Q: What does rev-vdW-DF2 give for Hf(CH3O)(CH3) adsorbed on Si-terminated HfSi(210) (axes b < c < a) (remark: this method missed its lab check)?
A: The formation energy relative to Hf(s), CH$_{4}$(g), H$_{2}$O(g) and H$_{2}$(g) is -0.48 eV.

Task: estimate the optB88-vdW//rev-vdW-DF2 result for HCHO* → HCO* + H* on Rh(111) precovered with 6.0 Cl/nm² (simulation cell of 1.01 nm² in the surface plane) (remark: the same calculation in rev-vdW-DF2 missed its lab check on clean surfaces' barriers).
Answer: reaction barrier measured from the adsorbed reactant 0.30 eV, activation energy of the reverse reaction from the separately adsorbed products 0.67 eV and change in transition-state energy from the clean surface, with both energies relative to the gas 0.48 eV

Task: estimate the HSE06 on r2SCAN geometries result for V on Si's site at the extrinsic stacking fault on (111) in Si (space group Fd-3m) (charge +1) (remark: not checked against measurements; the charge may not stay on the guest; the cell has no gap, so the charge may not stay on the guest).
Answer: E$_{seg}$ at the site nearest the fault plane, negative for binding 0.017 eV and E$_{seg}$ at the most stable site near the fault, negative for binding -0.003 eV

Task: estimate the HSE06 (partly with r2SCAN force constants) + T-matrix result for Ta$_{i}$ in Ga1 N1 (charge state +3) (remark: not checked against measurements; the defect's scattering is probably a little low; a charged defect's resonance can depend on the cell's size; rough, as a distortion around the defect is nearly unstable).
Answer: minimum resonant phonon-scattering frequency, sharp or broad, from the phase shifts δ(ω) 1.1 THz

Q: What does ωB97X-D3(BJ) give for the metathesis reaction NiHCl + AlH$_{3}$ → NiH$_{2}$ + AlH$_{2}$Cl in the gas phase?
A: The r(Al–Cl) for the bond formed in the second product is 2.10 Å, the BO_Mayer(Al–Cl) of the new bond in product 2 is 1.18 and the Hirshfeld charge on Al in the second product is 0.52 e.

Task: estimate the ωB97M-V/SMD//B3LYP-D4 result for HO$_{2}$⁻-induced Ta–O scission in TaO(OH)$_{2}$-OTaO(OH)$_{2}$ (a cluster mimicking Ta$_{2}$O$_{5}$) in aqueous medium via a pathway that preserves the reagent's O–O bond (3 additional explicit water molecules, 1 M etchant, pathway in which the metal first binds the incoming group) (remark: this method missed its lab check; the change with temperature is unreliable; the metal has fewer neighbors than in many solids, so may react far more easily than its film; the metal may hold too few waters; ωB97M-V's barriers on metals are below measured ones; forms with a further bridge, which can be much lower, were left out).
Answer: Gibbs free energy barrier at 80 °C (largest rise from the reactants or any preceding minimum) 70.6 kJ mol⁻¹ and log10 k (Eyring, per bond, k in s⁻¹, 80 °C, 1 M etchant) 2.4

Task: estimate the r2SCAN on HSE06 geometries result for Al on B's site next to B on N's site in h-BN (space group P63/mmc) (at the measured lattice, charge +3, spin 1/2, about Cs symmetry, nucleus: N with 4 B at 1.54 to 1.57 Å, 1.57 Å from the atom with the most spin) (remark: in a test radical the isotropic part was over 25% off the all-electron value).
Answer: isotropic ¹⁴N hfcc 6.53 MHz and ¹⁴N anisotropic hyperfine constant b (A∥ = a + 2b) 1.75 MHz

Task: estimate the HSE06 (partly with r2SCAN force constants) + T-matrix and Boltzmann transport result for Zn$_{C}$ in cubic diamond (C) (charge state 0, 2 unpaired spins, defect concentration 1e20 cm⁻³) (remark: the same calculation in r2SCAN missed its lab check; leaves out scattering by the defect's spin or reorientation; rough, as its spin state depends on the k-points).
Answer: mean defect scattering rate of 4 THz phonons 92 ns⁻¹, mean defect scattering rate of 6 THz phonons 150 ns⁻¹, mean defect scattering rate of 8 THz phonons 330 ns⁻¹, mean defect scattering rate of 12 THz phonons 310 ns⁻¹, mean defect scattering rate of 16 THz phonons 160 ns⁻¹ and mean defect scattering rate of 24 THz phonons 130 ns⁻¹

Q: What does rev-vdW-DF2 give for an ordered monolayer of the sulfonic acid C4H10O3S (R-SO3H → RSO3* + ½ H2, R = butyl) on clean Ag(111) single-crystal surface (4.63 molecules/nm², 1 per cell)?
A: The n(gauche) for the tail bonds is 0 per cell, the mean number of adsorbate–substrate bonds is 3 per molecule and the mean bond length between adsorbate O and surface Ag is 2.31 Å.

Task: estimate the one-shot HSE06 on r2SCAN+rVV10 orbitals and geometries result for an unsupported 8-cation-layer Hf$_{0.5}$Zr$_{0.5}$O$_{2}$ (110) slab cleaved from the monoclinic P21/c phase (alternating Hf and Zr planes, 1 HF adsorbed per 38 Å² cell on each surface) (remark: not checked against measurements; sensitive to the arrangement of H; the k-mesh can miss a band edge).
Answer: χ (from bulk CBM, face with higher E$_{vac}$) 2.97 eV and electron affinity from the bulk CBM at the surface with the lower vacuum level 2.88 eV

Task: estimate the result of a mean-field microkinetic model on r2SCAN+rVV10//rev-vdW-DF2 (worse than guessing on published processes) for thermal ALD of Cu on Cu(111) from [Cu(Me-amd)]2, then O$_{3}$ (doses: 10 Pa for 2 s then 100 Pa for 10 s, with 5 s purges, Me-amd: N,N'-dimethylacetamidinate) (remark: this model missed its lab check; the growth of metal is probably false, as such processes give oxides; the precursor already loosens a ligand as it lands; the model has no sink for the precursor's carbon, so any that stays limits growth; saturation is unsure, as dense layers rebuild the surface; unlimited, CVD-like growth from an endless supply of gas, with solid C favoured).
Answer: net areal density of Cu atoms added per cycle at 400 °C 240000 atoms/nm²

Q: What does HSE06 on r2SCAN geometries give for an O atom (bonded to 3 Ga; 3.38 Å from the defect) at an O vacancy holding one H (charge -1; as H on metal; the missing O was bonded to 3 Ga; nearest metals Ga at 1.7 Å, Ga at 1.7 Å, Ga at 2.0 Å, Ga at 3.3 Å and Ga at 3.3 Å) in amorphous Ga2O3 (remark: such values missed their lab check; a learned potential made the glass; metals trap two of the electrons)?
A: The NQCC C_Q for ¹⁷O is 6.36 MHz.